Simulation summary

r2SCAN gives the (100) surface of elpasolite-type K2LiFeF6 [Fm-3m] a surface energy per unit area of 0.50 J m-2. r2SCAN predicts that the orthorhombic ZnSi2O5 (010) surface [Cccm, #66] (remark: may be polar) has a surface energy per unit area of 2.81 J m-2. r2SCAN with the gap of HSE06, with independent particles predicts that TaRuBi [F-43m] has an extinction coefficient κ of the film at a wavelength of 365 nm of 3.30 and an index of refraction of the film at 365 nm of 3.75. r2SCAN predicts that hexagonal AlV3Zr2 [P63/mmc, #194] has a mass per unit volume of 5.72 g/cm³, an energy relative to competing phases of 49 meV per atom, a cohesive energy (E_coh) of 4.97 eV atom⁻¹ and an electronic DOS g(E_F) of 0.94 per eV per atom. r2SCAN gives rhombohedral Y5N3S2 [R-3m, #166] a shear modulus of 92 GPa and an elastic modulus of 223 GPa. r2SCAN+rVV10 gives the rhombohedral ZrY3O6 (11-20) surface [R-3, #148] (remark: may be polar) a surface energy per unit area of 1.23 J m-2. strained cells' stresses (r2SCAN+rVV10) gives RbAu [Fm-3m] (temperature: 300, bands: hse06, carriers: holes, doping: 19) a longitudinal elastic constant c_l (input to AMSET) of 20 GPa. r2SCAN+U gives TiLuO3 perovskite a computed smallest valence-to-conduction band separation at the same k-point of 1.36 eV.